Simulation summary

Formula	Space group	Case	Method	Density of electronic states g(E) within roughly 0.4 eV on either side of the Fermi level [states/eV per atom]
Nb₄TaVC₂N₄	Cm, no. 8	-	r2SCAN+rVV10	0.470
CuRu₂P₂I₂	F4̄3m, no. 216	[111] axis strained uniaxially by -0.5%	RPBE	0.434
SnMoS₄	Imma, no. 74	pressurized to 1.5 GPa	RPBE	0.499
skutterudite LaRu₄P₁₂	-	(001)-plane biaxial strain: -1.5%	PW91	0.169